We ran PBEsol on LaNaO6Ti2 [P4/mmm] (uniaxial strain ∥ [110]: +1.6%) and found that its atomic volume is 11.6 Å3/atom.
When C6Si3Ti2V [P3m1] is calculated with r2SCAN+rVV10 (remark: doubtful: it includes the strain energy of another functional's geometry), the ΔHf is -0.14 eV per atom.
When HfS [P63/mmc] is calculated with HSE06, the ΔHf is -1.52 eV per atom.
When Hf2TaSe3Te3 [P3m1] is calculated with rev-vdW-DF2, the DOS within ~0.2 eV of EF is 0.438 states/eV per atom.